## (10-10)-oriented trigonal potassium germanium fluoride surface, 14.6 Å thick
GGA-PBEsol results
computed band gap: 5.97 eV